Computed values

r2SCAN meta-GGA gives monoclinic Ba$_{3}$NF$_{3}$ in P2$_{1}$/m an energy above hull (E$_{hull}$) of 41 meV atom⁻¹, a crystal binding energy relative to isolated atoms of 4.81 eV atom⁻¹ and a mass per unit volume of 5.02 g/cm3.